Simulation summary

reaction Ir(EtCp)(chd)* + O* → Ir(cyclo[CH2CHCHCHCHCH])(EtCp)* + OH* on Ir(211) precovered with 7.7 O per nm², 1.82 nm² cell, chd: 1,3-cyclohexadiene / harmonic transition-state theory on rev-vdW-DF2 (remark: this method missed its lab check on clean surfaces' barriers; an adsorbate's ring lies on the surface, and has nearly left its metal; may be too fast, as any rise to the separated fragments isn't counted) / base-10 logarithm of the per-site forward rate constant in s⁻¹ at 200 °C and unit coverages 0.3 / base-10 logarithm of the per-site forward rate constant in s⁻¹ at 300 °C and unit coverages 2.5 / base-10 logarithm of the per-site forward rate constant in s⁻¹ at 400 °C and unit coverages 4.1